Calculated properties

Calculations on Fe$_{12}$GaSi$_3$ [No. 166] with DFT-r2SCAN yield a lattice mismatch strain on Si(111) (best symmetry-preserving match) of 3.9 %, an area of the smallest cell lattice-matched to silicon (111) to within 2% of 167 Å², an epitaxial strain on Si(111) (best simple symmetry-preserving lattice match) of 3.9 % and an epitaxial strain on Si(111) (best simple match) of 3.9 %.
With DFT-r2SCAN, we obtain for full-Heusler Fe$_2$VSi a lattice mismatch strain on Si(111) (best symmetry-preserving match) of 3.3 %, an area of the smallest cell lattice-matched to silicon (111) to within 2% of 167 Å², an epitaxial strain on Si(111) (best simple symmetry-preserving lattice match) of 3.3 % and an epitaxial strain on Si(111) (best simple match) of 3.3 %.